Simulation summary

Ti(CH3CH(CH3)O)2 adsorbed on Si-terminated C54-TiSi2(111) was studied in rev-vdW-DF2, where its shortest bond from adsorbate Ti to surface Si equals 2.59 Å, its shortest bond from adsorbate Ti to surface Ti equals 2.90 Å, its shortest bond from adsorbate O to surface Si equals 1.85 Å, its C-C bond length within the adsorbate equals 1.52 Å, its longest Ti-O bond length within the adsorbate equals 2.00 Å and its longest C-O bond length within the adsorbate equals 1.46 Å.